Computed values

LDA + Landauer transport run on (21-31) boundary between twin-related grains of close-packed hexagonal Ti (remark: the same calculation in r2SCAN missed its lab check; may depend on the cell's size; its magnetic state is unsure) finished: specific resistance of one spin channel alone (spin up) = 5.35 fΩ m², specific resistance of one spin channel alone (spin down) = 5.35 fΩ m²
DD-PBE0 run on H_i defect in amorphous Sn-Zn oxide, cation ratio Sn:Zn = 1:1, EF = E_CBM, μ = ½E(H2) (remark: a learned potential made the glass; the activation energy is too high, to judge by measurements on In-Ga-Zn oxides) finished: standard deviation over samples of the lowest formation energy plus long-range migration barrier (charge +1) = 0.09 eV